With PBEsol (partly with r²SCAN force constants) + T-matrix and Boltzmann transport, we obtain for substitutional sulfur on the oxygen site (S_{O}) in alpha-Ga2O3 [R-3c, No. 167] (N_defect = 1E+20 cm-3, zero defect charge) (remark: the same calculation in r2SCAN missed its lab check) a mean phonon relaxation rate due to defect scattering at 1.5 THz of 1.2 ns⁻¹, a mean phonon relaxation rate due to defect scattering at 2 THz of 4.8 ns⁻¹, a mean phonon relaxation rate due to defect scattering at 3 THz of 95 ns⁻¹, a mean phonon relaxation rate due to defect scattering at 4 THz of 76 ns⁻¹, a mean phonon relaxation rate due to defect scattering at 6 THz of 75 ns⁻¹ and a mean phonon relaxation rate due to defect scattering at 8 THz of 130 ns⁻¹.